GGA-PBEsol predicts that monoclinic ordered InP$_{0.25}$As$_{0.5}$Sb$_{0.25}$ (#6) (biaxial ε$_∥$ = -1.5%, (001) plane) has an E$_{strain}$ of 4.755 meV per atom and a direction-averaged in-plane stress σ$_{ip}$ (positive for tension) of -1.745 GPa. MACE-MPA-0 (machine-learned potential) predicts that wurtzite BP (#186) (-1.5% axial strain in the [11-20] direction) has an E$_{strain}$ of 2.256 meV per atom and a uniaxial stress σ (positive in tension) of -4.084 GPa. rigid-ion Morse (force field) gives orthorhombic GeSi$_2$O$_6$ (#21) (biaxial ε$_∥$ = +2%, (100) plane) an E$_{strain}$ of 7.167 meV per atom and a direction-averaged in-plane stress σ$_{ip}$ (positive for tension) of 3.865 GPa. PET-OMat-S (machine-learned potential) gives orthorhombic AlB$_2$N$_3$ (#36) (under +3.6% shear between [010] and [001]) an E$_{strain}$ of 7.164 meV per atom and a shearing stress (τ) of 8.642 GPa. rigid-ion Morse (force field) gives tetragonal ordered BaZr$_{0.5}$Ti$_{0.5}$O$_3$ (#123) (+0.5% axial strain in the [001] direction) an E$_{strain}$ of 0.265 meV per atom and a uniaxial stress σ (positive in tension) of 1.217 GPa. GGA-PBE gives an atomically thin sheet of ordered GeS$_{0.5}$Se$_{0.5}$ (+2% in-plane biaxial strain) (remark: doubtful: it relaxed to a cell whose proportions differ from the given one's by over 8%) an E$_{strain}$ of 4.720 meV per atom and an average in-plane stress (tensile positive) of 0.841 N/m. GGA-PBE gives Ag2CeAs2 (P-3m1) (-0.5% biaxial strain in the (10-10) plane) an E$_{strain}$ of 0.541 meV per atom and a direction-averaged in-plane stress σ$_{ip}$ (positive for tension) of -0.664 GPa. PBEsol+D3(BJ) predicts that tetragonal CdAs$_2$ (#98) (biaxial ε$_∥$ = +2%, (001) plane) has an E$_{strain}$ of 3.461 meV per atom and a direction-averaged in-plane stress σ$_{ip}$ (positive for tension) of 1.231 GPa. MACE-MPA-0 (machine-learned potential) gives orthorhombic PbBa (#63) (biaxial ε$_∥$ = +1.6%, (001) plane) an E$_{strain}$ of 3.298 meV per atom and a direction-averaged in-plane stress σ$_{ip}$ (positive for tension) of 0.755 GPa. PET-OMat-S+D3(BJ) (machine-learned potential) gives AlNaSi$_2$O$_6$ jadeite ((001) plane strained biaxially by +1.5%, remaining dimensions unchanged) an E$_{strain}$ of 4.375 meV per atom and a direction-averaged in-plane stress σ$_{ip}$ (positive for tension) of 4.374 GPa. GGA-PBEsol predicts that orthorhombic ordered MgCuSi$_{0.5}$Ge$_{0.5}$O$_4$ (#44) (biaxial ε$_∥$ = +3.6%, (100) plane) (remark: doubtful) has an E$_{strain}$ of 23.93 meV per atom. PET-OMAD-S (machine-learned potential) gives rhombohedral ordered GaP$_{0.4}$As$_{0.4}$Sb$_{0.2}$ (#160) (biaxial ε$_∥$ = +1.5%, (0001) plane) an E$_{strain}$ of 4.392 meV per atom and a direction-averaged in-plane stress σ$_{ip}$ (positive for tension) of 2.002 GPa. MEAM (force field) predicts that orthorhombic NiMn (#38) (+1% axial strain in the [010] direction) has an E$_{strain}$ of 0.624 meV per atom and a uniaxial stress σ (positive in tension) of 1.664 GPa. optB88-vdW gives In2TeS (Ima2) (+2.25% shear strain between [100] and [010]) an E$_{strain}$ of 0.529 meV per atom and a shearing stress (τ) of 0.245 GPa. PET-MAD-S 1.6 (machine-learned potential) predicts that monoclinic AgCo$_6$W$_3$Nb$_3$ (#8) (under +4.5% shear between [010] and [001]) has an E$_{strain}$ of 7.270 meV per atom and a shearing stress (τ) of 3.780 GPa. MEAM (force field) gives orthorhombic PdCo (#59) ((010) plane strained biaxially by +1.5%, remaining dimensions unchanged) (remark: doubtful: it relaxed to a cell whose proportions differ from the given one's by over 8%) an E$_{strain}$ of 10.96 meV per atom and a direction-averaged in-plane stress σ$_{ip}$ (positive for tension) of 8.560 GPa. MACE-MPA-0 (machine-learned potential) gives hexagonal SnPt (-2% axial strain in the [1-100] direction) an E$_{strain}$ of 2.038 meV per atom and a uniaxial stress σ (positive in tension) of -1.552 GPa. PET-OMat-S+D3(BJ) (machine-learned potential) gives trigonal SnVS$_4$ (#156) (biaxial ε$_∥$ = -0.75%, (0001) plane) an E$_{strain}$ of 1.003 meV per atom and a direction-averaged in-plane stress σ$_{ip}$ (positive for tension) of -1.079 GPa. PW91 predicts that tetragonal TiBaO$_3$ (biaxial ε$_∥$ = +2.4%, (100) plane) (remark: doubtful: it includes the strain energy of another functional's geometry) has an E$_{strain}$ of -8.878 meV per atom. r²SCAN predicts that perovskite CdCsF3 ((001)-plane biaxial strain: +2%) has an E$_{strain}$ of 4.701 meV per atom and a direction-averaged in-plane stress σ$_{ip}$ (positive for tension) of 2.392 GPa. DFT-LDA predicts that monoclinic ordered In$_{0.75}$Ga$_{0.25}$N (#6) (biaxial ε$_∥$ = +0.75%, (001) plane) has an E$_{strain}$ of 1.071 meV per atom and a direction-averaged in-plane stress σ$_{ip}$ (positive for tension) of 1.976 GPa. MACE-MPA-0 (machine-learned potential) predicts that orthorhombic NbTiO$_4$ (#65) (under +3.38% shear between [001] and [010]) has an E$_{strain}$ of 3.447 meV per atom and a shearing stress (τ) of 2.857 GPa. DFT-LDA gives trigonal CuAg (#156) (biaxial ε$_∥$ = -1.5%, (11-20) plane) (remark: doubtful) an E$_{strain}$ of 3.211 meV per atom. MACE-MPA-0 (machine-learned potential) gives orthorhombic SnInO$_3$Br (#47) ((001) plane strained biaxially by +2.4%, remaining dimensions unchanged) an E$_{strain}$ of 13.59 meV per atom and a direction-averaged in-plane stress σ$_{ip}$ (positive for tension) of 5.096 GPa.